crystal  space group  case  functional  remark  electron effective mass [m_e]
Sr₂ZrTiO₆  No. 87  uniaxial strain ε = -1.5% along [110]  r2SCAN  doubtful  0.79